| Compound | Space group | Method | Result |
|---|---|---|---|
| Na6Te2O8FCl | Fm-3m | MS2 | effective mass of electrons 0.57 m₀ |
| Mg2GaAl3O8 | Cm, monoclinic | DFT (PBEsol) | lattice constant a 16.88 angstrom; unit-cell edge length b 3.113 angstrom; unit-cell parameter c 5.393 angstrom; crystal density 3.858 g/cm3; mean nearest-neighbor separation 1.905 angstrom; β (conventional cell) 96.11 deg |